Calculated properties

* CaSn$_2$Bi$_2$ (Cmcm), neutral Bi$_{i}$, 30-atom supercell: HSE06 electronic density of states near the Fermi level (within about 0.4 eV) 0.419 states/eV per atom
* Pd$_3$PtNi$_4$Ge$_2$Ti$_2$ (I4mm): PBEsol (remark: doubtful: the average over energy may be far from the value at the Fermi level itself, and can even change the other way) electronic density of states near the Fermi level (within about 0.4 eV) 0.510 states/eV per atom
* Ba$_2$Au$_2$SnAs (P-6m2), neutral Vac$_{As}$, 24-atom supercell: PBEsol (remark: doubtful) electronic density of states near the Fermi level (within about 0.4 eV) 0.447 states/eV per atom
* Zr2InC (R-3m): HISS electronic density of states near the Fermi level (within about 0.4 eV) 0.231 states/eV per atom
* Ba$_3$CaIr$_2$O$_9$ (P-3m1): PBEsol electronic density of states near the Fermi level (within about 0.4 eV) 0.507 states/eV per atom, spin polarization P close to the Fermi level 3.76 %, highest spin magnetic moment among all atomic sites 0.645 μ_B
* RuCu$_3$Zn$_4$ (P4/mmm): r2SCAN electronic density of states near the Fermi level (within about 0.4 eV) 0.348 states/eV per atom
* SrMn$_2$SiGe (Cmcm): PBEsol+SOC electronic density of states near the Fermi level (within about 0.4 eV) 0.833 states/eV per atom, largest orbital moment magnitude on any atom 0.019 μ_B
* Ca$_2$Ga$_2$Al$_5$ (P4/mmm), Sn$_{Ga}$, 1-in-8 replacement: HSE06 electronic density of states near the Fermi level (within about 0.4 eV) 0.283 states/eV per atom
* 1T-zirconium ditelluride (P-3m1): LDA (remark: doubtful) electronic density of states near the Fermi level (within about 0.4 eV) 0.318 states/eV per atom
* Sc$_2$PS (Pmmn): r2SCAN electronic density of states near the Fermi level (within about 0.4 eV) 0.359 states/eV per atom
* Sn$_5$Ge$_7$ (P-4m2), Sb$_{Ge}$ (site 4 of 4), 1-in-14 replacement: r2SCAN electronic density of states near the Fermi level (within about 0.4 eV) 0.209 states/eV per atom
* Ra$_2$HgAs$_2$ (P4/mbm), Si$_{As}$, 1-in-12 replacement: r2SCAN electronic density of states near the Fermi level (within about 0.4 eV) 0.384 states/eV per atom
* Ni$_6$In$_2$C (P4/mmm), neutral Vac$_{Ni}$ (12-fold site), 36-atom supercell: MS1 electronic density of states near the Fermi level (within about 0.4 eV) 0.609 states/eV per atom
* Ti$_4$MnAu$_3$ (P4/mmm): r2SCAN electronic density of states near the Fermi level (within about 0.4 eV) 0.724 states/eV per atom, spin polarization P close to the Fermi level 12.25 %
* LaTi$_{15}$Ni$_8$ (Imm2): r2SCAN+SOC electronic density of states near the Fermi level (within about 0.4 eV) 1.357 states/eV per atom
* Sc$_2$Ni$_9$Ga (P4/mmm), Cu$_{Ni}$ (site 3 of 4), 1-in-36 replacement: r2SCAN (remark: doubtful: two programs disagree under PBEsol) electronic density of states near the Fermi level (within about 0.4 eV) 0.616 states/eV per atom, total magnetization of the cell 7.335 μ_B, highest spin magnetic moment among all atomic sites 0.444 μ_B